DFT results

Crystal; System; Theory; Remark; Result
bulk GaP (F-43m) in which 3.12% of the gallium sites are occupied by silicon (impurity density 7.7×10²⁰ cm⁻³); periodic neutral impurities, r2SCAN lattice of the undoped host, spin-orbit coupling neglected; r²SCAN; the same calculation in HSE06 missed its lab check; "m*_opt (undoped host, rigid bands, same electron concentration) 0.420 mₑ; unscreened plasma energy of the undoped host in the rigid-band approximation at the same electron concentration 1.59 eV"
heavily doped Si (Fd-3m) with Be substituting for 0.781% of the host atoms (3.9×10²⁰ cm⁻³); periodic neutral impurities, r2SCAN lattice of the undoped host, spin-orbit coupling neglected; r²SCAN; the same calculation in HSE06 missed its lab check; "m_opt (pristine host, rigid-band model, equal hole density) 0.365 mₑ; rigid-band unscreened plasma energy of the pristine host at equal hole density 1.71 eV"
SiGe (F-43m) with 6.25% of the Ge atoms replaced by Mg (1.5×10²¹ cm⁻³); ordered-alloy model without spin-orbit coupling, periodic arrangement of neutral dopant atoms, undoped bulk r2SCAN cell dimensions; LAK on r²SCAN geometries; the same calculation in HSE06 missed its lab check; "m_opt (pristine host, rigid-band model, equal hole density) 0.405 mₑ; rigid-band unscreened plasma energy of the pristine host at equal hole density 3.16 eV"
GaP (F-43m) with Si on 6.25% of the Ga sites (1.5×10²¹ cm⁻³); periodic array of neutral dopants, at the undoped r2SCAN lattice, no spin-orbit coupling; TASK on r²SCAN geometries; the same calculation in HSE06 missed its lab check; "m*_opt (undoped host, rigid bands, same electron concentration) 0.399 mₑ; unscreened plasma energy of the undoped host in the rigid-band approximation at the same electron concentration 2.31 eV"
cubic SrTiO3 (Pm-3m) containing 6.2×10²⁰ cm⁻³ substitutional Ta on Ti sites (3.7% site fraction); periodic neutral impurities, r2SCAN lattice of the undoped host, spin-orbit coupling neglected; r²SCAN; "the same calculation in HSE06 missed its lab check; forms that distort the whole host were lower"; "m*_opt (undoped host, rigid bands, same electron concentration) 0.714 mₑ; unscreened plasma energy of the undoped host in the rigid-band approximation at the same electron concentration 1.10 eV"
2H-MoSe2 (P63/mmc) with a substitutional Zr_Mo density of 6.7×10²⁰ cm⁻³ (4.17% of the Mo sublattice); neutral dopants periodically arranged in the layered bulk, cell fixed to the undoped r2SCAN+rVV10 one, spin-orbit interaction omitted; LAK on r²SCAN+rVV10 geometries; "the same calculation in HSE06 missed its lab check; the sampled k-points may miss some valleys"; "hole optical effective mass (undoped host, same hole concentration, jellium background) 0.993 mₑ; unscreened ħω_p (undoped host, same hole concentration in jellium) 1.37 eV"
Zn-doped InAlP2 (P-4m2, 6.25% of In sites substituted, 6.8×10²⁰ cm⁻³); ordered-alloy model without spin-orbit coupling, periodic arrangement of neutral dopant atoms, undoped bulk r2SCAN cell dimensions; TASK on r²SCAN geometries; the same calculation in HSE06 missed its lab check; "hole optical effective mass (undoped host, same hole concentration, jellium background) 0.651 mₑ; unscreened ħω_p (undoped host, same hole concentration in jellium) 1.20 eV"
InAlP2 (P-4m2) with 3.12% Se substitution for P (6.8×10²⁰ cm⁻³); ordered-alloy model without spin-orbit coupling, periodic arrangement of neutral dopant atoms, undoped bulk r2SCAN cell dimensions; TASK on r²SCAN geometries; the same calculation in HSE06 missed its lab check; "m*_opt (undoped host, rigid bands, same electron concentration) 0.470 mₑ; unscreened plasma energy of the undoped host in the rigid-band approximation at the same electron concentration 1.41 eV"